First-principles data

## IrNiScZr [F-43m]
r2SCAN results
colour parameter L*: 69
CIELAB a* (+ red, − green): 5
CIELAB b*: 4
colour coordinate C* (CIELAB): 6